Compound & Case & Method & Remark & Binding energy offset of the gallium 2p3/2 photoemission peak from the substrate's own peak [eV] \\
\hline
InGaZnO$_4$ (amorphous, bare surface) & surface Ga atom (bonded to 4 O, and to F of the adsorbate; 1.7 Å below the adsorbate-free surface's top heavy atom) beside intact adsorbed XeF2, 0.86 nm⁻² coverage & HSE06 ΔSCF on r2SCAN+rVV10 geometries & its lab check passed, but had no case like this; one small patch, and a learned potential made the glass; at best metastable, as a reacted form is lower & -0.04 \\